Calculated properties

At the DFT-r2SCAN level, Pd impurity in the Σ27 (115)/[1-10] symmetrical tilt grain boundary of fcc Cu (solute swapped for a Cu atom 2.6 Å from the plane of the boundary, one per 1.00 nm² of boundary area) (remark: this method missed its lab check) shows a solute segregation energy, referenced to a substitutional site in bulk Cu (negative values favour segregation) of -0.03 eV.